{"compound": "(0001)-oriented AgTi3S6 surface", "space_group": "P-31c", "system": "terminated by half a plane of Ag over 3 S", "method": "r2SCAN", "tensile surface stress averaged over directions [N/m]": -0.2}